First-principles data

At the DFT-PBEsol level, C diffusion along the Σ7 (21-30)[0001] symmetric tilt grain boundary in hcp Ru (remark: the same calculation in r2SCAN missed its lab check) shows an E_segr vs the solute in its ground-state site in bulk Ru (<0 = bound) of -1.30 eV.